Simulation summary

According to r2SCAN+rVV10, an MFM capacitor at V = 0 (film: Pca21 Hf0.5Zr0.5O2 (001), both electrodes: Mo (110)) (8 cation planes thick, ordered alloy, bcc Mo strained to fit the film, abrupt single-domain model, polarization counted from cubic fluorite, with W in place of all the outermost cations and 1 O added for each outermost cation at its top interface, at the bottom electrode) (remark: this method missed its lab check; includes any change in the interface's bonding) has a change in electron Schottky barrier height on polarization reversal (P away from minus toward the electrode) of 0.21 eV, a change in electron Schottky barrier height on polarization reversal, scaled to a thick film (P away from minus toward the electrode) of 0.23 eV and an effective charge-screening length l_eff of 0.019 Å.
At the TASK on r2SCAN+rVV10 geometries level, an MFM capacitor at V = 0 (film: Pca21 Hf0.5Zr0.5O2 (001), both electrodes: W (110)) (8 cation planes thick, ordered alloy, bcc W strained to fit the film, abrupt single-domain model, polarization counted from cubic fluorite, with 1/2 O removed and 1/2 F added for each outermost cation at its top interface, at the top electrode) (remark: the same calculation in r2SCAN+rVV10 missed its lab check; includes any change in the interface's bonding) shows a change in electron Schottky barrier height on polarization reversal (P away from minus toward the electrode) of -0.44 eV.
According to spin-polarized r2SCAN+rVV10 on geometries relaxed without spin, an MFM capacitor at V = 0 (film: Pca21 Hf0.5Zr0.5O2 (001), both electrodes: TiN (111) with Ti termination) (8 cation planes thick, ordered alloy, rock-salt TiN strained to fit the film, abrupt single-domain model, polarization counted from cubic fluorite, with Ti in place of all the outermost cations at its top interface, at the top electrode) (remark: the same calculation in r2SCAN+rVV10 missed its lab check; sensitive to spin; includes any change in the interface's bonding) has a change in electron Schottky barrier height on polarization reversal (P away from minus toward the electrode) of 0.64 eV.
At the TASK on r2SCAN+rVV10 geometries level, tetragonal-phase (P4mm) BaTiO3(001) with RuO2-terminated SrRuO3(001) top and bottom contacts shorted together (17 cation planes thick, ending in BaO, cubic perovskite SrRuO3 strained to fit the film, abrupt single-domain model, with Ca in place of all the outermost cations at its top interface, at the top electrode) (remark: the same calculation in r2SCAN+rVV10 missed its lab check; sensitive to spin; a band edge is near the Fermi level in r2SCAN+rVV10, so carriers may spill into the film; includes any change in the interface's bonding) shows a change in electron Schottky barrier height on polarization reversal (P away from minus toward the electrode) of 0.81 eV.